Simulation summary

| Compound | Space group | Case | Method | Remark | Formation enthalpy [eV] |
|---|---|---|---|---|---|
| orthorhombic MgN2Si | Pna2_1 | neutral magnesium interstitial, relative to the pure elements, supercell of 32 atoms | r2SCAN+rVV10 | doubtful: it includes the strain energy of another functional's geometry | 7.35 |
| Al2Ru | I4/mmm | neutral vacancy on the aluminum sublattice, 27-atom simulation cell, Al-rich chemical potentials | DFT (PBE) | doubtful | 2.65 |